Simulation summary

Si on C's site near the interface of nitrided SiO2 on the polar faces of 4H-SiC, 5.8 Å into the 4H-SiC from interface 2, the C face, (000-1), of 4H-SiC against nitrided SiO2, at a site bonded to 4 Si
functional: HSE06
remark: one site in one model
net spin moment (charge state +2): 0.00 μB
length of the Si atom's shortest bond, to Si (charge state +2): 2.159 Å
intrinsic atomic orbital (IAO) charge of the Si atom (charge state +2): 0.00 e

an O vacancy with added N near the interface of amorphous HfO2 on amorphous SiO2 (model 2), 0.3 Å into the amorphous HfO2 from interface 1
functional: HSE06
remark: one site in one model
net spin moment (charge state +2): 1 μB
length of the N atom's shortest bond, to O (charge state +2): 1.322 Å
intrinsic atomic orbital (IAO) charge of the N atom (charge state +2): -0.34 e
largest Hirshfeld spin of one atom, on N (charge state +2): 0.55 μB

nitrogen vacancy near the interface of (1-100)-oriented GaN with SiO₂, 1.7 Å from the interface 1 plane, in GaN, coordinated to 4 Ga
functional: HSE06
remark: one site in one model
net spin moment (charge state -1): 0.00 μB
shortest distance across the vacancy, Ga-Ga (charge state -1): 2.63 Å

Ga on Si's site near the interface of amorphous SiO2 on amorphous InGaZnO4, 5.7 Å into the amorphous SiO2 from interface 2, at a site bonded to 4 O
functional: HSE06
remark: one site in one model
net spin moment (charge state 0): 1 μB
length of the Ga atom's shortest bond, to O (charge state 0): 1.745 Å
intrinsic atomic orbital (IAO) charge of the Ga atom (charge state 0): 1.25 e
largest Hirshfeld spin of one atom, on O (charge state 0): 0.49 μB

a Si dangling bond (backed by three N) with As in place of the Si near the interface of Si3N4 on the polar faces of GaN, 5.1 Å into the amorphous Si3N4 from interface 2, the N face, (000-1), of GaN against Si3N4
functional: HSE06
remark: one site in one model
net spin moment (charge state -1): 1 μB
length of the As atom's shortest bond, to N (charge state -1): 1.839 Å
intrinsic atomic orbital (IAO) charge of the As atom (charge state -1): 0.65 e
largest Hirshfeld spin of one atom, on As (charge state -1): 0.56 μB